{"formula": "ZrCuSi2", "sg": "No. 129", "xc": "optB88-vdW", "density of states within about 0.2 eV of the Fermi level [states/eV per atom]": 0.437}
{"formula": "CF5NS2", "sg": "No. 2", "xc": "MACE-MPA-0+D3(BJ) (machine-learned potential)", "lowest optical phonon at the zone centre (negative if imaginary) [cm⁻¹]": 39.62}
{"formula": "Au2CrO2", "sg": "No. 164", "case": "-1% isotropic strain within the (0001) plane", "xc": "MS-PBEl", "spin polarisation near the Fermi level [%]": 85.80, "largest spin moment on one atom [μB]": 2.657}
{"formula": "cubic InN", "case": "-1.6% isotropic strain within the (001) plane", "xc": "AM05", "lowest optical phonon at the zone centre (negative if imaginary) [cm⁻¹]": 439.6}
{"formula": "ZrZn5", "sg": "No. 10", "xc": "SOGGA", "volume [Å³/atom]": 15}
{"formula": "YFe2SiP", "sg": "I4mm", "xc": "r2SCAN+SOC", "density of states within about 0.2 eV of the Fermi level [states/eV per atom]": 0.485}
{"formula": "CdPdAu6", "sg": "No. 139", "xc": "r2SCAN meta-GGA", "remark": "without LO-TO splitting", "highest zone-center phonon frequency [cm-1]": 155}
{"formula": "ScHfCu4", "sg": "No. 123", "xc": "DFT (PBEsol)", "elastic constant C33 [GPa]": 212.5, "elastic constant C44 [GPa]": 63.31, "Drude plasma energy (mean over directions) [eV]": 3.741, "Drude plasma energy (in the basal plane) [eV]": 4.296, "resistivity times mean free path, ρλ (mean over directions) [10⁻¹⁶ Ω m²]": 15.93, "resistivity times mean free path, ρλ (in the basal plane) [10⁻¹⁶ Ω m²]": 11.78}
{"formula": "PbMg4SeTe4", "sg": "I4/mmm", "case": "at 2 GPa", "xc": "r2SCAN meta-GGA", "volume [Å³/atom]": 26}
{"formula": "Ta2Pd3", "sg": "No. 69", "xc": "HSE06 hybrid DFT", "density of states within about 0.4 eV of the Fermi level [states/eV per atom]": 0.523}
{"formula": "GaAl2N3", "sg": "I4/mmm", "case": "-1.6% biaxial strain in the (001) plane", "xc": "r2SCAN meta-GGA", "volume [Å³/atom]": 8}
{"formula": "CsPbCl3", "sg": "No. 63", "xc": "HSE06 hybrid DFT", "highest zone-centre vibration of the computed cell [cm⁻¹]": 221.7}
{"formula": "BaMgAsBr", "sg": "No. 129", "case": "+2% isotropic strain within the (110) plane", "xc": "PET-OMAD-S (machine-learned potential)", "volume [Å³/atom]": 29}
{"formula": "Ti3Ta3Al2C4", "sg": "No. 164", "xc": "PET-MAD-S 1.6 (machine-learned potential)", "formation energy [eV/atom]": -0.8}
{"formula": "CsCl3", "sg": "No. 166", "xc": "AM05", "hole mass (harmonic mean over directions) [m_e]": 4.831}
{"formula": "InGa4Bi5", "sg": "No. 119", "xc": "HSE06 hybrid DFT", "formation energy [eV/atom]": 0.0}